Simulation summary

Compound; Case; Method; Remark; IR intensity per cell with the field normal to the surface [km/mol]
clean Si0.75Ge0.25(001)-2×1; "band of the wag of SiH2 bonded to Si (mixed with the wag of H bonded to two Si; one mode per cell) at the reacting site after the step Si2H6(g) → Si2H5* + H* (at the two atoms of one dimer (bare Si and bare Si)), in-plane cell area of 2.4 nm²"; rev-vdW-DF2; "not checked against measurements; the product may have lower forms"; 20